{"compound": "ordered Sc0.5Ga0.5N", "space_group": "C2/m", "method": "TPSS", "remark": "doubtful: it includes the strain energy of another functional's geometry", "formation energy per atom [eV/atom]": -1.00}